First-principles data

- CsCl$_{2}$ [C2/m]: DFT (r2SCAN) average volume per atom 39.5 Å³/atom
- Pt$_{3}$Se$_{2}$ [R32]: N12 average volume per atom 18.6 Å³/atom